Simulation summary

[r2SCAN] CoAl(BO3)2 in R32, #155, temperature: 300, grain: 20: lattice contribution to the c-axis thermal conductivity at 300 K from Boltzmann transport theory at the r2SCAN level = 34.93 W/m-K